{"compound": "amorphous HfO₂ with a surface OH density of 6.7 nm⁻²", "system": "surface Hf atom (bonded to 6 O, and to S of the adsorbate; 3.3 Å below the adsorbate-free surface's top heavy atom) beside intact adsorbed H2S, surface coverage 0.84 nm⁻²", "method": "PBEsol ΔSCF on r2SCAN+rVV10 geometries", "remark": "its lab check passed, but had no case like this; one small patch, and a learned potential made the glass; less sure for a transition metal in a compound", "core-level Hf 4f7/2 binding-energy shift (relative to the substrate's own line) [eV]": 0.23}
{"compound": "dried amorphous SiO₂ substrate with exposed, strained silicon sites and 1.4 × 10¹⁴ free OH groups per cm²", "system": "Hf atom (in C11H13Hf; bonded to 11 C, and to O of the surface) of reacted HfCp2Me2 (split into C11H13Hf (on O) and CH3 (on Si)), surface coverage 0.69 nm⁻²", "method": "PBEsol ΔSCF on r2SCAN+rVV10 geometries", "remark": "not checked against measurements; one small patch, and a learned potential made the glass; the surface is metastable, as it has a lower form; other products may be lower; less sure for a transition metal in a compound", "core-level Hf 4f7/2 binding-energy shift (relative to Hf bonded to 12 C in gaseous HfCp2Me2) [eV]": 0.35}